Relaxed structures from a DFT study of these cases:
- an O vacancy near the interface of amorphous HfO2 on amorphous InGaZn4O7
- an O vacancy with added 2 H near the interface of amorphous HfO2 on amorphous InGaZn4O7

They can include metastable forms and reference structures, such as a clean host or a free molecule. Learned potentials proposed many of the starting structures, and made any amorphous part.

A periodic cell (Ga11Hf40In11O156Zn44), relaxed in r2SCAN:
262
Lattice="11 0 0 0 11 0 0 0 26.5684" pbc="T T T"
O 4.561 8.613 0.034
Zn 10.114 0.622 0.319
O 3.121 6.432 0.581
O 10.949 7.16 0.617
In 1.261 2.782 0.865
O 6.907 9.142 0.954
Zn 7.331 7.23 1.118
O 2.057 9.939 1.066
O 6.243 5.615 1.238
Zn 5.727 1.936 1.429
Zn 3.051 8.364 1.361
O 5.12 0.063 1.502
O 1.431 4.705 1.472
O 10.59 1.948 1.884
In 8.128 10.693 1.851
Zn 3.23 0.141 2.048
Zn 4.419 5.766 1.964
Zn 10.235 7.796 2.294
O 2.437 1.906 2.418
O 5.029 3.576 2.377
Zn 5.568 9.258 2.471
O 7.378 1.724 2.568
O 8.768 4.26 2.677
Zn 6.787 4.379 2.686
Ga 9.047 2.474 2.812
O 8.41 7.342 2.797
O 4.351 7.805 2.753
Zn 1.434 5.256 3.289
Zn 0.783 1.887 3.625
In 3.558 3.235 3.74
O 3.377 5.521 3.694
O 0.05 6.502 3.733
O 6.959 10.006 3.664
O 10.295 9.116 3.908
O 3.9 10.646 3.909
In 8.905 5.753 4.161
Zn 5.709 0.361 4.302
O 1.568 3.558 4.42
Ga 3.728 7.211 4.432
Zn 8.164 8.721 4.446
O 9.845 1.898 4.464
Zn 10.022 10.933 4.533
O 6.923 4.945 4.601
O 2.206 8.37 4.561
Ga 0.427 7.947 4.838
O 1.196 0.345 5.03
O 4.918 2.144 4.971
Ga 2.686 10.106 5.118
Zn 6.266 3.417 5.488
O 8.186 7.234 5.69
O 4.999 7.461 5.708
Zn 0.884 4.661 5.945
O 9.898 4.958 5.881
Zn 9.461 3.054 6.09
Zn 6.433 6.19 6.126
O 8.865 10.457 6.052
O 5.946 10.93 6.331
O 2.12 6.003 6.502
Ga 1.107 1.352 6.599
O 0.013 7.956 6.611
Zn 4.586 1.333 6.727
O 7.669 2.457 6.714
Zn 5.315 9.076 6.728
O 3.31 9.671 6.824
Ga 7.627 0.535 6.888
O 0.322 2.962 6.936
O 5.282 4.548 6.906
In 9.395 6.587 7.334
Zn 10.1 9.599 7.322
O 2.775 1.238 7.392
Zn 3.607 5.27 7.474
O 0.144 0.234 7.718
Zn 1.797 7.5 7.723
O 7.574 5.542 7.981
O 6.304 8.377 8.322
In 6.532 3.664 8.42
Ga 2.624 10.476 8.425
O 5.19 2.029 8.474
O 7.683 0.282 8.706
Zn 0.608 3.898 8.707
O 10.667 5.605 8.729
O 9.36 8.417 8.743
O 2.558 4.132 8.94
O 3.484 6.878 8.889
O 1.499 9.044 8.875
Zn 3.282 2.349 9.2
Ga 0.23 0.933 9.428
Zn 4.593 8.372 9.417
Zn 5.732 0.549 9.571
In 6.696 6.47 9.614
O 4.178 10.268 9.561
O 2.026 0.759 9.829
O 10.655 2.598 9.812
In 7.672 9.359 9.782
O 5.345 4.879 10.057
In 10.921 8.952 10.285
Zn 8.272 1.351 10.397
O 7.362 3.111 10.393
O 10.092 10.89 10.377
In 3.297 5.487 10.468
Ga 10.263 5.925 10.47
O 6.029 8.014 10.842
O 8.411 6.125 10.877
O 4.064 2.091 11.035
O 6.884 0.003 11.065
O 0.512 7.129 11.08
Zn 5.577 3.327 11.368
O 8.915 8.885 11.492
In 3.335 10.98 11.507
Zn 8.407 4.261 11.613
O 10.412 4.552 11.715
Zn 10.772 2.625 11.771
O 1.593 9.799 11.933
O 2.281 4.589 12.098
O 3.713 6.877 12.123
Zn 2.066 7.954 12.149
Zn 9.419 10.631 12.243
O 9.081 1.599 12.278
Zn 2.75 2.66 12.399
Zn 8.297 7.395 12.534
Ga 5.168 7.949 12.562
O 4.713 9.739 12.583
Zn 6.388 10.777 12.921
O 1.018 1.817 12.984
Zn 0.585 5.445 13.047
O 5.152 4.007 13.167
O 6.548 7.034 13.413
O 3.721 0.941 13.46
O 8.187 4.105 13.546
Zn 3.495 5.126 13.618
Zn 1.066 10.864 13.683
O 6.545 1.612 13.77
Ga 8.274 2.272 13.846
O 1.406 7.118 13.767
O 9.558 6.674 13.854
O 10.225 9.98 13.876
Zn 6.487 5.09 13.964
Zn 10.763 8.126 14.298
O 7.169 9.597 14.284
O 2.97 3.21 14.389
O 10.955 4.271 14.621
Zn 4.098 10.272 14.595
Hf 4.819 2.235 14.678
O 4.535 8.223 14.736
O 2.2 9.749 14.896
Hf 1.155 2.696 14.982
O 9.328 1.523 15.157
Hf 9.293 5.257 15.298
Hf 2.602 7.716 15.403
Hf 8.753 10.326 15.369
O 3.132 5.762 15.454
Hf 6.518 7.846 15.531
O 7.275 5.894 15.596
O 0.987 0.883 15.665
O 4.788 0.684 16.025
O 5.133 3.764 16.042
O 0.662 7.959 16.129
O 8.479 8.341 16.103
O 8.223 3.76 16.21
O 7.551 0.469 16.542
O 10.251 9.992 16.636
O 1.891 3.3 16.803
Hf 1.324 10.252 16.863
O 5.415 6.557 17.03
O 5.897 9.089 17.042
Hf 3.433 4.629 17.129
O 9.838 6.011 17.077
Hf 8.772 2.071 17.189
O 2.916 8.724 17.195
Hf 6.646 4.716 17.37
Hf 10.115 8.006 17.433
Hf 5.861 0.057 17.673
O 10.301 3.504 18.041
O 1.987 0.612 18.152
Hf 4.489 7.898 18.213
O 10.192 1.017 18.253
O 7.289 2.845 18.313
O 3.04 6.195 18.366
Hf 0.956 2.263 18.472
O 4.946 4.263 18.506
O 0.384 9.32 18.626
O 7.751 5.811 18.741
O 8.805 8.64 18.917
O 7.535 0.237 19.003
O 4.674 9.877 18.978
O 5.149 1.463 19.214
O 2.368 3.758 19.208
Hf 9.649 5.105 19.162
O 0.332 6.713 19.268
Hf 9.419 10.592 19.523
O 5.687 7.429 19.854
Hf 4.257 3.221 20.09
Hf 1.906 5.591 20.132
Hf 7.266 1.968 20.279
Hf 7.721 7.65 20.284
Hf 1.159 8.715 20.346
O 0.611 1.962 20.448
O 8.712 3.616 20.356
O 2.837 7.494 20.64
Hf 4.411 10.95 20.601
O 9.037 1.095 20.828
O 10.982 4.636 20.782
O 9.048 6.381 20.935
O 2.473 10.19 20.972
O 10.98 10.322 20.999
O 5.997 3.426 21.07
O 3.39 1.649 21.172
O 3.575 4.833 21.277
O 8.444 9.52 21.279
O 6.216 0.541 21.434
Hf 10.043 2.737 21.575
Hf 4.76 7.381 21.701
Hf 1.608 0.84 21.866
O 0.166 7.86 21.932
O 4.882 9.431 21.871
O 6.841 7.966 22.18
O 1.498 5.806 22.376
Hf 10.293 5.861 22.452
O 5.788 5.887 22.619
O 7.948 2.561 22.683
O 1.619 2.971 22.659
Hf 6.712 10.044 22.704
Hf 9.96 9.948 22.75
O 10.782 1.105 22.932
Hf 6.584 4.071 22.942
Hf 2.869 4.366 23.223
O 10.349 3.897 23.287
O 3.673 7.643 23.418
O 4.717 3.38 23.516
O 8.385 5.535 23.454
Hf 1.632 7.611 23.509
O 8.386 10.907 23.592
O 9.082 8.319 23.737
O 0.803 9.53 23.71
O 2.254 0.77 23.865
Hf 7.236 7.117 24.101
O 5.835 0.615 24.204
Hf 0.61 2.389 24.432
O 0.038 6.632 24.483
O 6.286 8.963 24.509
Hf 7.776 1.526 24.661
O 2.556 5.76 24.722
Hf 4.08 1.778 24.779
O 2.514 3.133 25.048
O 7.305 3.598 24.985
Zn 9.255 4.133 24.966
O 5.743 6.121 25.182
O 9.632 1.961 25.31
Hf 4.06 7.161 25.419
O 2.057 8.208 25.452
Hf 9.995 8.075 25.559
Hf 1.765 10.308 25.585
O 3.763 0 25.738
O 0.155 4.103 25.803
O 8.281 7.163 25.938
O 10.588 9.909 26.011
O 1.003 1.179 26.143
Hf 5.707 10.246 26.102
O 5.062 2.64 26.28
Zn 5.986 4.404 26.25
O 7.323 0.565 26.379
Hf 1.227 5.816 26.361

A periodic cell (Ga11Hf40In11O156Zn44, charge -2), relaxed in r2SCAN:
262
Lattice="11 0 0 0 11 0 0 0 26.5684" pbc="T T T"
O 4.524 8.559 0.021
Zn 10.105 0.667 0.378
O 3.005 6.457 0.618
O 10.916 7.209 0.57
In 1.482 2.648 0.845
O 6.892 9.066 0.9
O 2.021 9.941 0.96
Zn 7.319 7.164 1.111
O 6.175 5.591 1.246
Zn 5.824 1.82 1.441
Zn 3.01 8.391 1.381
O 1.334 4.615 1.457
O 5.113 10.979 1.467
In 8.191 10.584 1.685
O 10.705 1.991 1.889
Zn 3.239 0.057 2.049
Zn 4.412 5.906 1.971
Zn 10.215 7.818 2.276
O 7.575 1.585 2.409
O 5.155 3.398 2.412
O 2.523 1.836 2.46
Zn 5.597 9.213 2.471
O 8.754 4.249 2.657
Zn 6.781 4.374 2.703
Ga 9.13 2.482 2.781
O 8.408 7.318 2.753
O 4.311 7.816 2.776
Zn 1.439 5.214 3.256
Zn 0.832 1.903 3.629
O 3.407 5.477 3.625
O 7.044 10.01 3.571
O 0.067 6.513 3.664
In 3.643 3.208 3.759
O 10.289 9.141 3.873
O 3.936 10.606 3.914
In 8.923 5.755 4.144
Zn 5.753 0.296 4.313
O 9.885 1.885 4.449
O 1.631 3.552 4.406
Ga 3.669 7.135 4.497
O 2.196 8.374 4.489
Zn 8.191 8.773 4.513
O 6.952 4.941 4.601
Zn 10.124 10.937 4.626
Ga 0.423 7.948 4.79
O 1.217 0.322 5.027
O 5 2.096 4.974
Ga 2.71 10.074 5.122
Zn 6.329 3.398 5.507
O 8.227 7.232 5.665
O 5.035 7.434 5.663
O 9.97 4.967 5.843
Zn 0.97 4.696 5.927
O 8.871 10.379 6.029
Zn 9.519 3.062 6.089
Zn 6.464 6.17 6.142
O 2.269 6.079 6.326
O 5.974 10.876 6.322
Ga 1.147 1.356 6.595
O 0.066 7.954 6.575
Zn 4.647 1.336 6.733
O 7.733 2.419 6.692
Zn 5.33 9.026 6.722
O 3.272 9.529 6.83
Ga 7.663 0.502 6.877
O 0.4 2.992 6.908
O 5.304 4.515 6.899
In 9.435 6.581 7.323
Zn 10.162 9.586 7.333
O 2.818 1.148 7.354
Zn 3.634 5.272 7.465
Zn 1.937 7.621 7.588
O 0.075 0.303 7.681
O 7.605 5.536 7.942
O 6.325 8.348 8.309
In 6.574 3.641 8.419
Ga 2.66 10.47 8.427
O 5.197 2.013 8.492
O 7.697 0.265 8.7
Zn 0.617 3.886 8.702
O 10.675 5.582 8.733
O 9.396 8.409 8.734
O 1.471 9.09 8.838
O 2.573 4.134 8.9
O 3.467 6.89 8.854
Zn 3.303 2.356 9.204
Ga 0.233 0.935 9.415
Zn 4.617 8.356 9.394
Zn 5.763 0.521 9.564
In 6.712 6.445 9.594
O 4.193 10.256 9.57
O 2.037 0.78 9.807
O 10.656 2.6 9.82
In 7.695 9.339 9.767
O 5.332 4.884 10.069
In 10.934 8.941 10.279
Zn 8.288 1.358 10.39
O 7.367 3.109 10.428
O 10.107 10.892 10.383
In 3.279 5.498 10.45
Ga 10.279 5.913 10.471
O 6.035 8.011 10.829
O 8.421 6.122 10.887
O 4.044 2.105 11.064
O 0.53 7.119 11.091
O 6.916 10.998 11.076
Zn 5.567 3.339 11.367
O 8.931 8.874 11.498
In 3.349 10.994 11.505
Zn 8.412 4.261 11.632
O 10.412 4.554 11.744
Zn 10.773 2.623 11.773
O 1.61 9.816 11.953
O 2.271 4.604 12.117
Zn 2.07 7.96 12.149
O 3.714 6.87 12.159
Zn 9.404 10.628 12.232
O 9.089 1.599 12.306
Zn 2.728 2.679 12.412
Zn 8.299 7.382 12.523
Ga 5.177 7.955 12.516
O 4.717 9.742 12.61
Zn 6.395 10.784 12.92
O 1.007 1.84 13.023
Zn 0.595 5.449 13.056
O 5.153 4.001 13.199
O 6.535 7.052 13.423
O 3.721 0.951 13.489
O 8.198 4.116 13.588
Zn 3.507 5.151 13.613
Zn 1.059 10.879 13.677
O 6.551 1.607 13.808
O 1.383 7.147 13.78
Ga 8.277 2.276 13.857
O 9.53 6.689 13.893
O 10.21 9.999 13.888
Zn 6.493 5.105 13.955
Zn 10.74 8.144 14.298
O 7.148 9.603 14.309
O 2.963 3.226 14.426
Zn 4.086 10.276 14.601
Hf 4.812 2.243 14.683
O 10.957 4.299 14.668
O 4.508 8.242 14.8
O 2.178 9.771 14.92
Hf 1.151 2.717 15.017
O 9.311 1.544 15.2
Hf 9.281 5.265 15.324
Hf 2.571 7.736 15.407
Hf 8.739 10.343 15.371
O 3.106 5.78 15.464
Hf 6.503 7.856 15.519
O 7.257 5.902 15.611
O 0.967 0.9 15.68
O 4.776 0.703 16.05
O 5.113 3.772 16.071
O 8.465 8.357 16.116
O 0.633 7.974 16.153
O 8.214 3.778 16.268
O 7.54 0.471 16.563
O 10.23 10.019 16.645
O 1.872 3.316 16.859
Hf 1.294 10.277 16.875
O 5.38 6.546 17.033
O 5.892 9.095 17.042
Hf 3.415 4.646 17.13
O 9.813 6.027 17.119
Hf 8.755 2.067 17.226
O 2.876 8.745 17.216
Hf 6.609 4.714 17.377
Hf 10.08 8.032 17.444
Hf 5.846 0.066 17.68
O 1.959 0.648 18.149
O 10.284 3.507 18.083
Hf 4.472 7.924 18.179
O 10.162 1.027 18.324
O 7.253 2.841 18.337
O 2.999 6.207 18.383
Hf 0.929 2.268 18.549
O 4.902 4.258 18.534
O 0.316 9.361 18.662
O 7.7 5.814 18.759
O 8.749 8.648 18.917
O 7.497 0.255 19.024
O 4.688 9.878 18.975
O 5.086 1.475 19.226
Hf 9.594 5.101 19.184
O 2.32 3.758 19.288
O 0.295 6.772 19.321
Hf 9.367 10.58 19.592
O 5.633 7.414 19.821
Hf 4.203 3.2 20.107
Hf 1.853 5.633 20.121
Hf 7.224 1.973 20.304
Hf 7.673 7.645 20.273
O 8.665 3.621 20.388
Hf 1.066 8.748 20.384
O 0.639 1.946 20.553
Hf 4.363 10.945 20.594
O 2.735 7.537 20.705
O 2.409 10.251 20.739
O 10.946 4.636 20.774
O 8.989 1.109 20.851
O 8.999 6.378 20.933
O 5.925 3.39 21.118
O 10.89 10.318 21.081
O 3.594 4.957 21.238
O 3.358 1.632 21.251
O 8.388 9.502 21.296
O 6.184 0.505 21.42
Hf 10.02 2.712 21.588
Hf 4.714 7.346 21.658
O 4.771 9.412 21.89
Hf 1.586 0.705 21.953
O 0.012 7.896 22.019
O 6.746 7.951 22.133
O 1.437 5.852 22.342
Hf 10.228 5.861 22.462
O 5.787 5.857 22.593
O 7.894 2.52 22.688
Hf 6.689 10.014 22.671
O 1.734 3.102 22.888
Hf 10 9.848 22.923
O 10.797 1.133 22.988
Hf 6.568 4.044 22.977
Hf 2.932 4.548 23.153
O 1.344 9.694 23.199
O 10.313 3.883 23.257
O 8.31 5.458 23.43
O 3.646 7.371 23.389
Hf 1.623 7.673 23.429
O 4.655 3.434 23.6
O 8.353 10.854 23.579
O 8.951 8.163 23.678
O 2.271 0.897 23.931
Hf 7.12 7.05 24.049
O 5.802 0.6 24.182
Hf 0.583 2.424 24.505
O 0.004 6.659 24.456
O 6.236 8.914 24.473
Hf 7.741 1.476 24.646
Hf 4.066 1.819 24.817
O 2.488 5.636 24.813
O 7.254 3.559 24.989
Zn 9.186 4.103 24.954
O 10.601 9.752 25.047
O 5.634 6.041 25.163
O 9.569 1.965 25.32
O 2.072 8.253 25.319
Hf 1.828 10.333 25.418
O 2.441 2.946 25.523
Hf 3.964 7.092 25.453
Hf 9.868 7.956 25.519
O 0.044 4.124 25.748
O 3.765 10.971 25.693
O 8.162 7.008 25.885
O 0.834 1.001 26.122
Hf 5.674 10.187 26.063
O 7.276 0.488 26.339
O 5.113 2.573 26.312
Zn 5.94 4.359 26.279
Hf 1.135 5.734 26.39

A periodic cell (Ga11Hf40In11O156Zn44), relaxed in r2SCAN:
262
Lattice="11 0 0 0 11 0 0 0 26.5684" pbc="T T T"
O 4.544 8.579 0.02
Zn 10.099 0.692 0.341
O 3.027 6.467 0.614
O 10.929 7.212 0.588
In 1.471 2.669 0.839
O 6.919 9.086 0.895
O 2.015 9.958 0.971
Zn 7.321 7.18 1.103
O 6.186 5.601 1.262
Zn 3.006 8.402 1.331
Zn 5.82 1.849 1.433
O 5.122 0.004 1.478
O 1.363 4.633 1.47
In 8.187 10.622 1.687
O 10.698 2 1.903
Zn 3.239 0.075 2.027
Zn 4.404 5.891 1.957
Zn 10.229 7.808 2.286
O 5.141 3.428 2.437
Zn 5.605 9.241 2.426
O 7.546 1.609 2.455
O 2.511 1.85 2.468
O 8.752 4.254 2.685
Zn 6.784 4.383 2.705
O 4.327 7.843 2.746
Ga 9.123 2.484 2.784
O 8.412 7.326 2.778
Zn 1.449 5.232 3.264
Zn 0.824 1.907 3.623
O 7.039 10.013 3.581
O 3.406 5.518 3.66
O 0.067 6.508 3.708
In 3.62 3.217 3.751
O 10.294 9.136 3.902
O 3.924 10.619 3.91
In 8.916 5.755 4.158
Zn 5.741 0.301 4.296
O 1.627 3.557 4.429
Ga 3.726 7.211 4.43
O 9.876 1.888 4.462
Zn 8.179 8.733 4.451
O 6.942 4.938 4.624
O 2.206 8.371 4.562
Zn 10.095 10.938 4.612
Ga 0.426 7.948 4.823
O 1.216 0.338 5.042
O 4.963 2.102 4.99
Ga 2.708 10.099 5.124
Zn 6.285 3.401 5.496
O 8.2 7.237 5.681
O 5.013 7.452 5.692
Zn 0.912 4.665 5.941
O 9.921 4.956 5.868
Zn 9.481 3.05 6.085
Zn 6.442 6.179 6.134
O 8.878 10.434 6.06
O 5.977 10.892 6.319
O 2.15 6.011 6.483
Ga 1.129 1.357 6.608
O 0.018 7.949 6.597
Zn 4.613 1.298 6.733
O 7.695 2.442 6.718
Zn 5.325 9.051 6.74
O 3.326 9.655 6.831
Ga 7.646 0.521 6.896
O 0.347 2.969 6.929
O 5.285 4.532 6.909
In 9.402 6.582 7.331
Zn 10.125 9.589 7.342
O 2.795 1.221 7.396
Zn 3.615 5.265 7.484
O 0.126 0.256 7.709
Zn 1.814 7.508 7.706
O 7.574 5.54 7.976
O 6.309 8.36 8.332
In 6.535 3.656 8.426
Ga 2.635 10.468 8.431
O 5.203 2.011 8.476
O 7.685 0.269 8.713
Zn 0.61 3.892 8.711
O 10.663 5.593 8.728
O 9.369 8.405 8.746
O 1.481 9.053 8.849
O 2.561 4.128 8.939
O 3.48 6.876 8.892
Zn 3.29 2.344 9.2
Ga 0.227 0.928 9.43
Zn 4.599 8.361 9.434
Zn 5.734 0.542 9.591
In 6.7 6.46 9.622
O 4.179 10.258 9.57
O 2.025 0.753 9.826
O 10.654 2.594 9.815
In 7.68 9.348 9.788
O 5.341 4.873 10.056
In 10.932 8.949 10.299
Zn 8.272 1.346 10.407
O 7.361 3.106 10.399
O 10.088 10.883 10.376
In 3.29 5.485 10.475
Ga 10.265 5.918 10.47
O 8.412 6.114 10.88
O 6.03 8.005 10.851
O 4.061 2.087 11.034
O 0.522 7.117 11.068
O 6.89 10.992 11.074
Zn 5.572 3.324 11.373
O 8.922 8.87 11.493
In 3.326 10.976 11.513
Zn 8.408 4.253 11.627
O 10.411 4.547 11.718
Zn 10.769 2.619 11.776
O 1.582 9.789 11.924
O 2.28 4.581 12.104
O 3.707 6.875 12.121
Zn 2.059 7.947 12.162
Zn 9.41 10.622 12.246
O 9.078 1.592 12.29
Zn 2.742 2.652 12.408
Zn 8.3 7.386 12.543
Ga 5.161 7.943 12.575
O 4.708 9.735 12.584
Zn 6.382 10.774 12.931
O 1.012 1.818 12.987
Zn 0.569 5.433 13.065
O 5.143 3.998 13.172
O 6.547 7.02 13.413
O 3.718 0.939 13.455
O 8.182 4.093 13.557
Zn 3.485 5.113 13.629
Zn 1.049 10.863 13.69
O 6.544 1.605 13.783
O 1.39 7.109 13.772
Ga 8.276 2.262 13.866
O 9.552 6.659 13.869
O 10.213 9.968 13.875
Zn 6.484 5.078 13.968
Zn 10.749 8.116 14.32
O 7.17 9.583 14.278
O 2.957 3.199 14.408
O 10.943 4.263 14.636
Zn 4.082 10.261 14.594
Hf 4.811 2.228 14.683
O 4.527 8.207 14.727
O 2.188 9.725 14.88
Hf 1.146 2.689 15.009
O 9.33 1.517 15.181
Hf 9.285 5.248 15.326
Hf 2.585 7.708 15.405
Hf 8.749 10.315 15.373
O 3.113 5.751 15.456
Hf 6.516 7.834 15.524
O 0.994 0.854 15.626
O 7.268 5.879 15.601
O 4.771 0.677 16.023
O 5.115 3.757 16.047
O 0.653 7.939 16.149
O 8.476 8.332 16.108
O 8.218 3.746 16.233
O 7.54 0.459 16.539
O 10.256 9.987 16.627
O 1.859 3.292 16.835
Hf 1.318 10.258 16.867
O 5.396 6.554 17.014
O 5.888 9.092 17.017
Hf 3.405 4.623 17.138
O 9.825 6.008 17.104
Hf 8.757 2.048 17.222
O 2.906 8.746 17.184
Hf 6.619 4.702 17.373
Hf 10.107 8.011 17.456
Hf 5.851 0.06 17.671
O 1.962 0.647 18.125
O 10.281 3.492 18.076
Hf 4.485 7.915 18.18
O 10.176 1.009 18.304
O 7.265 2.846 18.326
O 3.006 6.209 18.355
Hf 0.928 2.263 18.547
O 4.91 4.252 18.513
O 7.712 5.803 18.739
O 0.35 9.351 18.652
O 8.769 8.651 18.91
O 7.513 0.265 19.002
O 4.702 9.874 18.968
O 5.097 1.474 19.211
O 2.335 3.769 19.247
Hf 9.6 5.091 19.179
O 0.291 6.763 19.293
Hf 9.377 10.582 19.592
O 5.653 7.412 19.817
Hf 4.212 3.201 20.099
Hf 1.86 5.639 20.105
Hf 7.233 1.977 20.295
Hf 7.69 7.654 20.271
O 8.671 3.624 20.387
Hf 1.084 8.758 20.384
O 0.647 1.953 20.55
Hf 4.376 10.95 20.587
O 2.755 7.538 20.672
O 8.998 1.114 20.843
O 10.957 4.639 20.771
O 2.423 10.254 20.757
O 9.01 6.379 20.923
O 5.934 3.396 21.108
O 10.902 10.324 21.079
O 3.366 1.639 21.235
O 3.594 4.949 21.223
O 8.398 9.508 21.292
O 6.195 0.513 21.415
Hf 10.024 2.718 21.59
Hf 4.728 7.358 21.653
O 4.792 9.418 21.88
Hf 1.597 0.721 21.951
O 0.03 7.901 22.016
O 6.764 7.952 22.133
O 1.452 5.864 22.335
Hf 10.243 5.868 22.45
O 5.781 5.866 22.605
O 7.907 2.528 22.689
Hf 6.705 10.019 22.663
O 1.748 3.109 22.884
Hf 10.015 9.863 22.929
O 10.807 1.143 22.989
Hf 6.576 4.053 22.965
Hf 2.946 4.557 23.143
O 1.327 9.703 23.228
O 10.329 3.892 23.262
O 8.322 5.47 23.422
O 3.653 7.405 23.383
Hf 1.629 7.676 23.439
O 4.667 3.44 23.599
O 8.363 10.864 23.578
O 8.971 8.177 23.685
O 2.283 0.908 23.933
Hf 7.138 7.06 24.048
O 5.811 0.612 24.197
Hf 0.595 2.442 24.499
O 0.019 6.664 24.467
O 6.247 8.926 24.471
Hf 7.749 1.492 24.637
Hf 4.069 1.839 24.826
O 2.504 5.66 24.803
Zn 9.195 4.121 24.948
O 7.263 3.573 24.982
O 10.594 9.779 25.088
O 5.652 6.064 25.175
O 9.577 1.977 25.323
O 2.08 8.267 25.332
Hf 3.984 7.114 25.438
Hf 1.826 10.351 25.412
O 2.447 2.969 25.523
Hf 9.883 7.965 25.524
O 3.77 10.992 25.708
O 0.055 4.133 25.766
O 8.177 7.016 25.893
Hf 5.685 10.21 26.044
O 0.846 1.023 26.128
O 5.113 2.607 26.326
Zn 5.955 4.383 26.263
O 7.282 0.518 26.353
Hf 1.152 5.744 26.384
